Calculated properties

DFT-PBE gives a (110) slab of ditantalum pentoxide (Ta2O5) (space group Cmmm) (7.4 Å film) a computed bandgap energy of 2.81 eV. In experiments on bulk Ta2O5 (phase not stated), the band gap is 3.9 eV.